Simulation summary

We ran ωB97M-V//ωB97X-D3(BJ) on the gas-phase dissociation SnMe3I⁺ → SnMe3⁺ + I (remark: not checked against measurements) and found that its 0 K dissociation energy is 0.73 eV.
We ran HSE06 on an N vacancy near the interface of Si3N4 on Si(111) (1.2 Å into the amorphous Si3N4 from interface 2, at a site bonded to 3 Si) (remark: one site in one model; this method missed its lab check) and found that its optical (vertical) transition level ε$_{opt}$(0→-1) above the valence band edge of Si is 1.24 eV, its ionic relaxation energy in charge state -1 after a vertical transition from charge state 0 is 0.23 eV, its optical (vertical) transition level ε$_{opt}$(-1→0) above the valence band edge of Si is 0.77 eV, its ionic relaxation energy in charge state 0 after a vertical transition from charge state -1 is 0.24 eV and its configuration coordinate displacement ΔQ for the 0/-1 transition is 1.5 amu^½ Å.
We ran harmonic transition-state theory on rev-vdW-DF2 on *SiOH → *OH + *Si over Ru(10-11) (remark: this method missed its lab check on barriers) and found that its log10 of the forward rate constant in s⁻¹ at 200 °C is -1.2, its log10 of the forward rate constant in s⁻¹ at 300 °C is 1.1, its log10 of the forward rate constant in s⁻¹ at 400 °C is 2.7 and its log10 of the reverse rate constant in s⁻¹ at 300 °C, per site at unit coverages is 5.7.
We ran r2SCAN+rVV10 on a Hf atom (in Br2Hf; bonded to 2 Br, and to 2 O of the surface) of the adsorbed product of the step O-H* + O-HfBr3* → (O)2HfBr2* + HBr (earlier: HfBr4 binds at O-H and loses Br as HBr) on amorphous SiO$_{2}$ with 4.1 OH groups/nm² (0.69 nm⁻² coverage) (remark: one small patch, and a learned potential made the glass; the surface is metastable, as it has a lower form; the product may have lower forms) and found that its minimum bond distance r$_{min}$(Hf–Br) is 2.47 Å, its maximum Hf–Br bond length is 2.49 Å, its shortest Hf–O bond length to the surface is 1.90 Å, its d$_{max}$(Hf–O_surf) is 1.92 Å and its perpendicular height above the outermost heavy atom of the adsorbate-free substrate is 0.3 Å.
We ran HSE06 on tungsten on the gallium site in monoclinic ZnGaInO$_{4}$ (P2/m) (cation-ordered supercell, global-minimum configuration found per charge state) (remark: the supercell may bias an open shell's anisotropy; not checked against measurements) and found that its lowest principal elastic dipole moment at charge +2 and E$_{F}$ = E$_{v}$ (positive sign: defect expands the lattice) is 6.4 eV, its elastic dipole P$_{mid}$ (intermediate eigenvalue, positive for outward expansion of the crystal), charge +2, E$_{F}$ = VBM is 7.9 eV and its largest principal value of the elastic dipole tensor in charge state +2 with the Fermi level at the VBM (positive for lattice expansion) is 16.9 eV.
When a Si dangling bond with three Si back-bonds in the near-interface region of Si(001) covered by Al$_{2}$O$_{3}$ (0.9 Å into the Si from interface 1, the upper (001) face of Si against Al2O3, total charge +1, reaction: Si-H + H on an anion → bare Si + H2) is calculated with HSE06 (remark: one path at one site in one model; this method missed its lab check), the energy of the initial state with respect to a lone neutral dangling bond, a free H$_{2}$ molecule and a hole at the Si VBM is -1.75 eV.
When an O vacancy near the interface of SiO2 on Si0.75Ge0.25(001) strained to Si (2.0 Å into the amorphous SiO2 from interface 1, total charge 0, reaction: Si-Si + H2O → Si-OH + H-Si) is calculated with r2SCAN + harmonic transition-state theory (remark: one path at one site in one model; only H's modes are counted, with one too many at the saddle; no tunnelling; not checked against measurements), the hydrogen/deuterium rate ratio of the forward reaction at 125 °C is 2.9, the hydrogen/deuterium rate ratio of the forward reaction at 400 °C is 1.7, the deuterium kinetic isotope effect (k$_{H}$/k$_{D}$) for the backward reaction at 125 °C is 1.3 and the deuterium kinetic isotope effect (k$_{H}$/k$_{D}$) for the backward reaction at 400 °C is 1.1.
We ran scalar-relativistic r2SCAN on a free pair of neutral gold and lead atoms (lowest-energy state found, separate α and β spatial orbitals) and found that its ⟨S^2⟩ at 1 Å separation is 0.75, its ⟨S^2⟩ at 1.1 Å separation is 0.76, its ⟨S^2⟩ at 1.2 Å separation is 0.76, its ⟨S^2⟩ at 1.3 Å separation is 3.76, its ⟨S^2⟩ at 1.4 Å separation is 3.76 and its ⟨S^2⟩ at 1.5 Å separation is 3.76.
We ran rev-vdW-DF2 on CH$_{3}$CH$_{2}$CH$_{2}$CH(a) → CH$_{3}$CH$_{2}$CH$_{2}$C(a) + H(a) on the Al-terminated (001) face of θ-CuAl$_{2}$ (remark: not checked against measurements) and found that its surface reaction energy ΔE, each adsorbate in its own cell is 0.39 eV.
We ran RPBE on r2SCAN geometries on Ni impurity in cubic ZrN (Fm-3m) (chemical potentials bounded by the elemental phases or spontaneous vacancy formation, competing compounds not considered) (remark: not checked against measurements) and found that its activation energy for interstitial diffusion at equilibrium under Zr-rich conditions, referenced to the most stable site is 4.64 eV and its activation energy for interstitial diffusion at equilibrium under N-rich conditions, referenced to the most stable site is 5.05 eV.
When a surface Al atom (bonded to 3 O, and to O of the adsorbate; 0.3 Å above the adsorbate-free surface's top heavy atom) beside intact adsorbed Si(OEt)4 on pristine α-Al$_{2}$O$_{3}$(0001) (0.73 nm⁻² coverage) is calculated with PBEsol ΔSCF on r2SCAN+rVV10 geometries (remark: its lab check passed, but had no case like this; its calibration, in a metal, may not carry over), the Al 2p3/2 core-level binding energy (CLBE, from the surface's pre-adsorption vacuum level, aligned to one measured peak) is 78.46 eV.
We ran PBEsol on interfacial W in the Mo(110)/N-TiN(111) coincidence interface (N-terminated TiN) (0.98 nm² of interface per solute atom, surface cell ratio 14:13, relative rotation 0.8°, residual TiN strain 0.2% / -2.7%) (remark: the same calculation in r2SCAN missed its lab check; an idealized interface, with no sites tried inside the TiN; the fracture surfaces are metastable) and found that its Rice-Wang change in work of separation per solute atom, solute on the Mo fracture surface (negative if embrittling) is 0.00 eV.
When a surface Si atom (bonded to 3 Si, and to O of the adsorbate; 0.4 Å below the adsorbate-free surface's top heavy atom) beside reacted Si(OEt)4 (split into C6H15O3Si (on Si) and C2H5O (on Si)) on bare Si(100), with buckled dimers (p(2×2)) (coverage 0.85 per nm²) is calculated with HSE06 ΔSCF on r2SCAN+rVV10 geometries (remark: its lab check passed, but had no case like this; other products may be lower), the Si 2p3/2 core-level binding energy (CLBE, from the surface's pre-adsorption vacuum level, aligned to one measured peak) is 105.70 eV and the Si 2p3/2 binding energy shift relative to the substrate peak is 1.41 eV.
We ran a collision-limit estimate on ωB97M(2)//PBE0-D3(BJ) on the gas-phase reaction AlBr3(CO) → AlBr3 + CO (remark: not checked against measurements) and found that its log10 of the upper limit to the high-pressure-limit rate constant (s⁻¹) at 200 °C is 12.3.
When Al(N(CH3)2)2(acac) adsorbed on Al/Rh-terminated RhAl(110) (acac: acetylacetonate) is calculated with r2SCAN+rVV10//rev-vdW-DF2 (remark: the same calculation in rev-vdW-DF2 missed its lab check on binding energies), the Gibbs adsorption energy within the harmonic approximation at 200 °C and 10 Pa is -0.90 eV, the Gibbs adsorption energy within the harmonic approximation at 300 °C and 10 Pa is -0.53 eV and the Gibbs adsorption energy within the harmonic approximation at 400 °C and 10 Pa is -0.15 eV.
When gaseous ScH2(NH2)⁺ (doublet, rearranged, cation of: amidodihydridoscandium) is calculated with ωB97X-D3(BJ), the net atomic charge of scandium in the Hirshfeld scheme is 0.84 e and the Hirshfeld ρ$_{s}$(Sc) is 0.99.
When an isolated pair of neutral Na and Re atoms (lowest electronic state found, positive if the Re end is positive) is calculated with scalar-relativistic r2SCAN, the permanent dipole moment (PDM) at R = 2 Å is -3.77 D, the permanent dipole moment (PDM) at R = 2.2 Å is -4.01 D, the permanent dipole moment (PDM) at R = 2.4 Å is -4.32 D and the permanent dipole moment (PDM) at R = 2.6 Å is -4.67 D.
We ran LAK on r2SCAN geometries on a Zn atom (bonded to 4 O at 1.92 to 2.14 Å) in amorphous indium gallium zinc oxide with an atomic ratio of In:Ga:Zn = 1:1:4 (quenched sample no. 3, free of defects) (remark: such values missed their lab check; a learned potential made the glass) and found that its electric quadrupole interaction constant C_Q(⁶⁷Zn) is -23.0 MHz.
When the reaction [Cu(NH$_{3}$)(H$_{2}$O)$_{2}$]⁺ ⇌ [Cu(NH$_{3}$)(OH)] + H$_{2}$O + H⁺ in aqueous solution is calculated with ωB97M-V/SMD//B3LYP-D4 with 12 explicit outer waters plus a DLPNO-CCSD(T) correction found without them (remark: the same calculation in ωB97M-V/SMD missed its lab check; the method's mean absolute error on like measurements is 1.9 log units), the −log K$_{a}$ at 25 °C is 4.4.
We ran r2SCAN on a Zn atom (bonded to 4 O; 2.93 Å from the defect) at an O vacancy (charge 0; the missing O was bonded to 2 In, 1 Ga and 1 Zn; nearest metals In at 1.5 Å, In at 1.7 Å, Ga at 2.3 Å, Zn at 2.9 Å and Ga at 3.4 Å) in amorphous indium gallium zinc oxide with an atomic ratio of In:Ga:Zn = 3:1:2 (remark: such values missed their lab check; a learned potential made the glass; includes a lasting rearrangement of the glass) and found that its electric quadrupole interaction constant C_Q(⁶⁷Zn) is -28.0 MHz and its asymmetry parameter η of the electric field gradient tensor is 0.72.
When tetragonal IrLaP (I4$_{1}$md) (cell and coordinates from the r²SCAN meta-GGA) is calculated with PBEsol + Boltzmann transport with a constant mean free path (remark: the same calculation in r2SCAN missed its lab check), the Hall carrier density at 295 K from the absolute value of the average Hall coefficient is 3.13 ×10²² cm⁻³ and the Hall mobility per nm of mean free path at 295 K is 1.02 cm²/Vs.
When a vacancy of Se beside a vacancy of Se across the layer in free-standing monolayer SnSe (puckered) is calculated with HSE06 (remark: one charge is never the lowest in HSE06 (negative U); such values missed their lab check), the transition level ε(+1/0) measured from the VBM is 0.39 eV, the transition level ε(+1/0) measured down from the CBM is 1.21 eV and the (+1/0) transition level referenced to vacuum is -4.38 eV.
When the gas-phase dissociation SnCl2(C2H4) → SnCl(C2H4) + Cl is calculated with PBE0-D3(BJ)//ωB97X-D3(BJ) (remark: not checked against measurements), the ΔE$_{diss}$(0 K) is 3.66 eV.
We ran HSE06-D3(BJ)//r2SCAN+rVV10 on the reaction SiH2Cl2(g) → SiH2Cl* + Cl* (dissociative adsorption; the two halves go to facing atoms of two dimer rows) at whichever two nearby dimer atoms give the lowest path (bare Ge and bare Ge) on adsorbate-free Ge-terminated Si(001) surface with 2×1 periodicity (surface cell area 2.36 nm²) (remark: not checked against measurements) and found that its adsorption energy prior to reaction, negative for binding is -0.62 eV, its energy of reaction, from isolated reactants to product is -1.30 eV and its energy of reaction from isolated reactants to product, at the best site identified is -1.76 eV.